At the TASK level, Zn2CaSrCl8 [I-4] shows a theoretical direct band gap of 6.598 eV.
At the r2SCAN level, MnCdSSe [Pmm2] shows a m_e* of 0.11 m0.
According to AM05, copper(I) tetrabromoaluminate [I-4] (using the CuGaBr4 cell parameters) has a G_VRH of 5.69 GPa, a Young's modulus (Voigt–Reuss–Hill average) of 13.36 GPa, an elastic stiffness constant C11 of 11.81 GPa, an elastic stiffness constant C12 of 0.54 GPa and an elastic stiffness constant C13 of 6.43 GPa.
At the MEAM (force field) level, FeMn2Cr [Fm-3m] (remark: doubtful: the cell is unstable against strain in DFT) shows a K_0 of 157 GPa.
According to r2SCAN, Ga4NAs2Bi [R3m] has a formation enthalpy of -0.1 eV atom⁻¹.
According to optB88-vdW, Zn5Cd2Te7 [R3m] (remark: doubtful: it includes the strain energy of another functional's geometry) has a formation enthalpy of -0.4 eV atom⁻¹.
According to r2SCAN, In3CuLu4 [P4/mmm] ((001) in-plane biaxial strain of +2.4%) (remark: doubtful) has a D(E) averaged from about 0.2 eV below to about 0.2 eV above E_F of 0.589 states/eV per atom and an energy difference ΔE with respect to the unstrained lattice of 5.558 meV atom⁻¹.
At the r2SCAN level, Al4AgCoRu3 [Fmm2] ((001) in-plane biaxial strain of +2.4%) shows a d_max from Co to its first coordination shell of 3.172 Å and a strain component in the direction normal to (001) of -3.008 %.
According to LDA, PtPu [Cmcm] has a D(E) averaged from about 0.2 eV below to about 0.2 eV above E_F of 3.878 states/eV per atom, an average electron speed at the Fermi level of 0.972 10⁵ m/s, a spin polarization ratio near the Fermi energy of 85.81 % and a highest spin magnetic moment among all atomic sites of 5.016 μB.
At the r2SCAN level, LiCd2AlSe4 [I-4] shows a Debye characteristic temperature from elastic data of 221.8 K.
At the PBEsol level, stannite-type CdCu2GeTe4 ((001) in-plane biaxial strain of +2.4%) shows an energy difference ΔE with respect to the unstrained lattice of 5.531 meV atom⁻¹ and a half-trace of the in-plane stress tensor (compression negative) of 1.342 GPa.
At the r2SCAN level, Sc3YBN5 [Imm2] (remark: doubtful) shows a hole conductivity effective mass (directional harmonic mean) of 1.404 m0.